Calculated properties

| Compound | Symmetry | Case | Functional | Remark | Result |
|---|---|---|---|---|---|
| (010) Cu$_{2}$Ni surface | Immm, No. 71 | 5.4 Å thin film | DFT (PBEsol) | - | work function Φ 4.74 eV |
| ordered Mg$_{0.5}$Zn$_{0.5}$O | R$\bar{3}$m, No. 166 | neutral O vacancy (V$_\text{O}$) (next to 6 Zn), 32-atom supercell, referenced to the pure elements | DFT (PBE) | - | formation energy 4.02 eV |
| Mg$_{2}$Sc | P6$_{3}$/mmc, No. 194 | - | DFT (r2SCAN) | - | unit-cell parameter a 3.239 Å; c lattice constant 15.64 Å |
| GeNiPdSi | Pmm2, No. 25 | - | DFT (PBEsol) | - | unit-cell parameter a 3.238 Å; b-axis lattice constant 3.338 Å; c lattice constant 4.963 Å; crystallographic density D$_{x}$ 8.227 g/cm3; mean NN distance 2.434 Å; separation of the closest pair of atoms 2.415 Å |
| (11$\bar{2}$0) ordered HgSe$_{0.5}$Te$_{0.5}$ surface | R3m, No. 160 | 9.1 Å thin film | RPBE | - | calculated minimum vertical band gap 0.787 eV |
| CuF$_{8}$Na$_{4}$Pd | P$\bar{1}$, No. 2 | - | DFT (PBEsol) | - | total magnetic moment per atom 0.07 μ_B/atom |
| Al$_{9}$NbTaTi | Cm, No. 8 | - | DFT (PBEsol) | - | crystallographic density D$_{x}$ 5.005 g/cm3; mean NN distance 2.696 Å; unit-cell parameter a 9.368 Å; b-axis lattice constant 3.819 Å; c lattice constant 11.47 Å; conventional unit-cell parameter β 114.1 ° |
| SeTa$_{2}$ | P4/nmm, No. 129 | neutral Ta vacancy (V$_\text{Ta}$) (8-fold site), 24-atom supercell | PBE+D3(BJ) | - | density of states within about 0.4 eV of the Fermi energy 0.482 states/eV per atom |
| ordered In$_{0.25}$Ga$_{0.75}$Se$_{0.5}$S$_{0.5}$ | P3m1, No. 156 | neutral S on the Se site (S$_\text{Se}$) (next to 3 In), 32-atom supercell, referenced to the pure elements | PBE+D3(BJ) | - | formation energy -0.41 eV |
| InGa3S4 | - | sheet | DFT (PBEsol) | doubtful: the cell and its end members may not have kept one structure | E$_{mix}$ (reference: InS and GaS sheets of the same type) 14.26 meV per atom |
| (001) BiNaSe$_{2}$ surface | Fd$\bar{3}$m, No. 227 | 6.0 Å thin film | HSE06@PBE | - | conduction band minimum below the vacuum level 3.03 eV |
| MnCoPd2 | Pmmm | (110) surface, 8.9 Å film | MACE-MPA-0 (machine-learned potential) | - | specific surface energy 1.47 J/m^2 |
| κ-AlCFe$_{3}$ | Pm$\bar{3}$m, No. 221 | - | AM05 | - | total magnetic moment per atom 0.34 μ_B/atom |
| (100) AsGa$_{3}$PSb surface | Imm2, No. 44 | 6.0 Å thin film | revPBE | - | work function Φ 4.59 eV |
| alpha-Si$_{2}$W | - | In incorporated on the Si sublattice (In$_\text{Si}$), 1/18 substitution | PET-OMat-S (machine-learned potential) | - | energy of substitution 2.50 eV |
| (100) CGe$_{2}$Si$_{2}$Sn surface | Imm2, No. 44 | 3.8 Å thin film | WC | - | ionization potential 4.86 eV |